ScIr6Ga5 (Immm, no. 71) by r2SCAN meta-GGA → mean Sc Bader volume 8.7 Å3, mean Ir Bader volume 18.6 Å3, mean Ga Bader volume 10.1 Å3
Sr2WMoO6 (P21/c, no. 14) by HSE06 hybrid DFT → calculated energy gap 1.13 eV
Pd4CuSn (C2/m) by r2SCAN meta-GGA → minimum Pd–Cu interatomic distance 2.69 Å, minimum Pd–Sn interatomic distance 2.71 Å
Zr6SnBi (Amm2, no. 38) by r2SCAN meta-GGA → reflectance at 450 nm 48 %, reflectance at 550 nm 53 %, reflectance at 633 nm 55 %, reflectance at 650 nm 55 %